a free-standing (001) film of 8 cation layers cut from tetragonal (P42/nmc) Hf0.5Zr0.5O2, indexed on a 3.6 × 3.6 × 5.2 Å cell, Hf and Zr in alternate planes, with 2 H2O taken up on each face per 26 Å² cell / one-shot HSE06 on r2SCAN+rVV10 orbitals and geometries (remark: not checked against measurements; it may have no barrier to the lower form; only metastable) / energy above the monoclinic bulk (space group P21/c), with H2O referenced to the free molecule at 0 K: 150.0 meV per cation